DFT results

* double perovskite Ba2LuNbO6: HSE computed least direct gap 4.54 eV, computed band gap with spin-orbit coupling 4.50 eV
* calcium wolframate (CaWO4) in I41/a, No. 88: HSE computed least direct gap 5.70 eV
* cubic perovskite rubidium tribromoplumbate: HSE computed least direct gap 2.12 eV
* NiSbY in F-43m, No. 216: HSE computed least direct gap 1.53 eV
* CdGeTe4Tl2 in I-42m, No. 121: HSE computed least direct gap 0.76 eV
* AgCdLaP2 in P3m1, No. 156: HSE computed least direct gap 1.51 eV
* Cs2HfF6 in P-3m1: HSE computed least direct gap 9.68 eV
* dipotassium hexafluoronickelate (K2NiF6) in Fm-3m, No. 225: HSE computed least direct gap 4.59 eV
* NaO2Tl in R-3m, No. 166: HSE computed least direct gap 1.95 eV
* lithium zinc phosphide (LiZnP) in P63mc, No. 186: HSE computed least direct gap 2.06 eV
* BeCd3Te4 in P-43m, No. 215: HSE computed least direct gap 2.10 eV
* KLuO2 in R-3m, No. 166: HSE computed least direct gap 5.38 eV, density 6.65 g/cm³
* Cs3F6Ga in Fm-3m, No. 225: HSE computed least direct gap 8.31 eV
* C2MgNa2O6 in R-3m, No. 166: HSE computed least direct gap 5.51 eV
* Br6Cs2LiLu in Fm-3m, No. 225: HSE computed least direct gap 5.63 eV
* Cs2LiYBr6 in Fm-3m: HSE computed least direct gap 5.28 eV [measured: band gap = 5.7 eV]
* InO2Rb in R-3m, No. 166: HSE computed least direct gap 3.82 eV, density 6.23 g/cm³, energy above competing phases -27 meV/atom